First-principles data

| compound | symmetry | case | theory | result |
|---|---|---|---|---|
| Bi3SbSe2Te4 | R3m | -0.75% uniaxial strain along [1-100] | r²SCAN+D3(BJ)-ATM | computed band gap 0.74 eV |
| NbRh2Hg | I4/mmm | +2% biaxial strain in the (001) plane | DFT-PBEsol | computed band gap 0.00 eV |
| D022 VPd<sub>3</sub> | I4/mmm | under biaxial strain of +2% in the (001) plane | AM05+SOC | net moment 0.13 μB/atom |
| CuC<sub>2</sub>NH<sub>2</sub>Br | P-1 | under biaxial strain of -2.4% in the (010) plane | rVV10 | lowest optical phonon at the zone centre (negative if imaginary) 37.93 cm⁻¹ |